First-principles data

At the r2SCAN level, Sr5Si3 (space group I4/mcm) shows an avg. Bader vol. (Sr) of 23.4 Å^3 and an avg. Bader vol. (Si) of 47.0 Å^3.
At the r2SCAN level, Ga3Ru2Co (space group P4/mmm) shows an avg. Bader vol. (Co) of 12.2 Å^3, an avg. Bader vol. (Ru) of 16.1 Å^3 and an avg. Bader vol. (Ga) of 11.1 Å^3.